NdThGeTaO8 (space group C2) was studied in DFT (r2SCAN), where its bulk modulus B equals 164 GPa.
a (201)-oriented tetragonal PtGaSi surface (space group #129) was studied in DFT (r2SCAN), where its surface energy γ equals 1.1 J m-2.
The (0001) surface of WSeS (space group P-3m1) was studied in HSE06, as a correction to r2SCAN+rVV10 (remark: about 0.7 eV less on a face of like energy), where its ionization energy of the lowest-energy surface (HSE06) equals 5.59 eV and its electron affinity χ calculated with HSE06 equals 4.20 eV.
TiCoPtGa (space group F-43m) was studied in a learned potential, on a structure that the potential relaxed and DFT didn't, where its V_MLIP (MLIP-relaxed geometry, not DFT-relaxed) equals 13.83 Å³/atom, its MLIP formation energy (MLIP-relaxed structure, no DFT relaxation) equals -0.659 eV per atom and its MLIP energy above competing phases (MLIP-relaxed structure, no DFT relaxation) equals 39 meV/atom.
Within a learned potential, on slabs that it relaxed and DFT didn't, rhombohedral lanthanum gallate (space group #167) is found to have a mean surface energy γ of the equilibrium morphology (slabs relaxed by ML force field, not by DFT) of 1.47 J m-2, a fractional contribution of the dominant facet family to the Wulff surface area, using MLFF-relaxed rather than DFT-relaxed slabs of 41 %, a flatness of the Wulff construction from slabs optimized with a machine-learned interatomic potential and not with DFT of 1, an equilibrium crystal shape (ECS) elongation from MLFF-relaxed slabs without DFT relaxation of 1.02 and an ECS sphericity from MLFF-relaxed slabs without DFT relaxation of 0.95.
orthorhombic BaGaThTiN3 (space group #63) was studied in DFT (r2SCAN), where its enthalpy of formation equals -1.4 eV per atom.
Within DFT (r2SCAN), tetragonal CsSrCaLaMg8Al8N16 (space group #82) is found to have an enthalpy of formation of -1.2 eV per atom.
Within derived from HSE06, and from the study of doping limits (r2SCAN+rVV10, against HSE06's band edges), Ga7AlSb8 (space group F-43m) is found to have a doping-limit window width of 1.84 eV.